Calculated properties

[r2SCAN] Ca₃Ni₂Ga₄ (C2/m, #12): mean atoms-in-molecules (AIM) charge on Ca = 1.36 e, mean atoms-in-molecules (AIM) charge on Ni = -0.72 e, mean atoms-in-molecules (AIM) charge on Ga = -0.66 e
[r2SCAN] BaNb₈O₁₄ (Pbam, #55): mean atoms-in-molecules (AIM) charge on Ba = 1.63 e, mean atoms-in-molecules (AIM) charge on Nb = 2.01 e, mean atoms-in-molecules (AIM) charge on O = -1.26 e
[r2SCAN] Lu₃Cu₄Si₄ (Immm, #71): mean atoms-in-molecules (AIM) charge on Lu = 1.61 e, mean atoms-in-molecules (AIM) charge on Cu = -0.35 e, mean atoms-in-molecules (AIM) charge on Si = -0.86 e
[r2SCAN] Mg₃RuIr₂Sn₃ (P6̄2m, #189): mean atoms-in-molecules (AIM) charge on Mg = 1.61 e, mean atoms-in-molecules (AIM) charge on Ru = -1.27 e, mean atoms-in-molecules (AIM) charge on Ir = -1.92 e, mean atoms-in-molecules (AIM) charge on Sn = 0.09 e
[r2SCAN] SrNiAs₂ (Cmcm, #63): mean atoms-in-molecules (AIM) charge on Sr = 1.41 e, mean atoms-in-molecules (AIM) charge on Ni = -0.06 e, mean atoms-in-molecules (AIM) charge on As = -0.67 e
[r2SCAN] MnPd₂O₆ (Pnnm, #58): mean atoms-in-molecules (AIM) charge on Mn = 2.01 e, mean atoms-in-molecules (AIM) charge on Pd = 1.59 e, mean atoms-in-molecules (AIM) charge on O = -0.87 e
[r2SCAN] ReCoB (Pnma, #62): mean atoms-in-molecules (AIM) charge on Re = 0.52 e, mean atoms-in-molecules (AIM) charge on Co = -0.01 e, mean atoms-in-molecules (AIM) charge on B = -0.51 e
[r2SCAN] Rb₂HgPdF₆ (Fm3̄m, #225): mean atoms-in-molecules (AIM) charge on Rb = 0.92 e, mean atoms-in-molecules (AIM) charge on Hg = 1.30 e, mean atoms-in-molecules (AIM) charge on Pd = 1.30 e, mean atoms-in-molecules (AIM) charge on F = -0.74 e
[r²SCAN+rVV10] C₁₅H₁₅MnN₅O₄ (P1̄, #2): mean atoms-in-molecules (AIM) charge on Mn = 1.54 e, mean atoms-in-molecules (AIM) charge on C = 0.41 e, mean atoms-in-molecules (AIM) charge on O = -1.29 e, mean atoms-in-molecules (AIM) charge on N = -0.93 e, mean atoms-in-molecules (AIM) charge on H = 0.14 e
[r2SCAN] TiCu₃Ga (Cmcm, #63): mean atoms-in-molecules (AIM) charge on Ti = 1.36 e, mean atoms-in-molecules (AIM) charge on Cu = -0.42 e, mean atoms-in-molecules (AIM) charge on Ga = -0.09 e
[r2SCAN] K2Pb(OH)6 (R-3): mean atoms-in-molecules (AIM) charge on K = 0.87 e, mean atoms-in-molecules (AIM) charge on Pb = 2.17 e, mean atoms-in-molecules (AIM) charge on O = -1.24 e, mean atoms-in-molecules (AIM) charge on H = 0.59 e
[r2SCAN] Ni₄GeSi₃ (P2₁/m, #11): mean atoms-in-molecules (AIM) charge on Ni = -0.42 e, mean atoms-in-molecules (AIM) charge on Ge = 0.18 e, mean atoms-in-molecules (AIM) charge on Si = 0.49 e
[r²SCAN+rVV10] Ca₆IrTe₂ (P6̄2m, #189): mean atoms-in-molecules (AIM) charge on Ca = 1.26 e, mean atoms-in-molecules (AIM) charge on Ir = -4.02 e, mean atoms-in-molecules (AIM) charge on Te = -1.78 e
[r²SCAN+rVV10] Ac₅Pu₂S₁₂ (C2/m, #12): mean atoms-in-molecules (AIM) charge on Ac = 2.12 e, mean atoms-in-molecules (AIM) charge on Pu = 1.96 e, mean atoms-in-molecules (AIM) charge on S = -1.21 e
[r²SCAN+rVV10] C₁₈H₃₈FeN₁₄Ni (P1̄, #2): mean atoms-in-molecules (AIM) charge on Ni = 1.14 e, mean atoms-in-molecules (AIM) charge on Fe = 1.04 e, mean atoms-in-molecules (AIM) charge on C = 0.49 e, mean atoms-in-molecules (AIM) charge on N = -1.31 e, mean atoms-in-molecules (AIM) charge on H = 0.20 e
[r²SCAN+U] Rb₂UBrCl₆ (P1, #1): mean atoms-in-molecules (AIM) charge on Rb = 0.89 e, mean atoms-in-molecules (AIM) charge on U = 2.53 e, mean atoms-in-molecules (AIM) charge on Br = -0.81 e, mean atoms-in-molecules (AIM) charge on Cl = -0.58 e